We ran a mean-field microkinetic model on rev-vdW-DF2 (worse than guessing on published processes) on thermal ALD of Cu on Cu(111) from [Cu(iPr-amd)]2, then CH3CH2I, then H2 (doses: 10 Pa for 2 s then 100 Pa for 10 s then 100 Pa for 10 s, with 5 s purges, iPr-amd: N,N'-diisopropylacetamidinate) (remark: this model missed its lab check; the precursor already loosens a ligand as it lands; the model has no sink for the precursor's carbon, so any that stays limits growth; unlimited, CVD-like growth from an endless supply of gas) and found that its net Cu atom uptake per ALD cycle at 100 °C is 41 atoms/nm², its net Cu atom uptake per ALD cycle at 200 °C is 250 atoms/nm² and its net Cu atom uptake per ALD cycle at 300 °C is 4300 atoms/nm².
We ran a mean-field microkinetic model on RPBE//rev-vdW-DF2 (worse than guessing on published processes) on thermal ALD of CuAl2 on Al-terminated θ-CuAl2(001) from [CuCl]3, then Al(CH3)3, then H2 (doses: 10 Pa for 2 s then 100 Pa for 10 s then 100 Pa for 10 s, with 5 s purges) (remark: this model missed its lab check; growth may be false or begin too cold, as the functionals may put it too far downhill; growth from the precursor alone may be false; saturation is unsure, as dense layers rebuild the surface; self-limited growth, off the film's composition) and found that its net Cu atom uptake per ALD cycle at 100 °C is 4.6 atoms/nm² and its net Cu atom uptake per ALD cycle at 200 °C is 2.8 atoms/nm².